First-principles data

At the r²SCAN level, LiIn$_{2}$BiSe$_{2}$ [I$\bar{4}$m2, no. 119] shows a C$_{44}$ of 20.00 GPa, a ν (Hill average) of 0.303, a polycrystalline longitudinal elastic wave velocity v$_{l}$ of 3.114 km s⁻¹, a speed of sound (shear waves, polycrystal) of 1.655 km s⁻¹ and a Debye temperature from elastic constants of 177.1 K.
At the DFT-LDA level, the (11$\bar{2}$0) face of NaGeP [P6$_{3}$mc, no. 186] (5.4 Å thick) (remark: doubtful: it includes the strain energy of another functional's geometry) shows a surface energy γ of 0.65 J m⁻².
At the PET-OMat-S (machine-learned potential) level, the (001) face of ZrCuGe [Pnma, no. 62] (7.3 Å thick) shows a surface energy γ of 1.81 J m⁻².
Measurements on Ti (P63/mmc) find a work function of 4.33 eV (approximate). At the HSE level, the (10$\bar{1}$1) face of hcp titanium (15.4 Å thick) shows a workfunction of 3.70 eV.
At the GGA-PBEsol level, a film with its surfaces parallel to the (110) planes of HfTiCu (≈11 Å thick, Cu → Pd substitution at the outermost Cu sites) shows a D(E) averaged from about 0.2 eV below to about 0.2 eV above E$_{F}$ of 1.019 states/eV per atom, a spin polarisation in the vicinity of the Fermi level of 14.36 % and a highest spin magnetic moment among all atomic sites of 0.330 μ_B.
According to GGA-PBEsol, the (10$\bar{1}$0) face of PdAuIn$_{2}$ [P$\bar{3}$m1, no. 164] (10.9 Å thick) has a D(E) averaged from about 0.2 eV below to about 0.2 eV above E$_{F}$ of 0.470 states/eV per atom.
At the HSE level, a P atom occupying a Se lattice site (site 3 of 5) in NbW$_{3}$Se$_{5}$Te$_{3}$ [P3m1, no. 156] (1 out of 15) (remark: doubtful: it includes the strain energy of another functional's geometry) shows a ΔE$_{sub}$ of 1.35 eV.
At the r²SCAN level, Al$_{3}$Ga$_{3}$PAs$_{2}$Sb$_{3}$ [Cm, no. 8] shows an effective mass of electrons of 0.09 mₑ.